α-cristobalite SiO2(101) surface with 4.9 single silanol groups per nm², band of the antisymmetric C-H stretch of CH3 bonded to C (12 modes per cell) at the reacting site after the step O-H* + Hf(OiPr)4 → O-Hf(OiPr)3* + iPrOH, A_cell = 1.6 nm² by PBEsol (remark: another conformer than in r2SCAN+rVV10; the product may have lower forms) → mean length of the stretching bonds 1.103 Å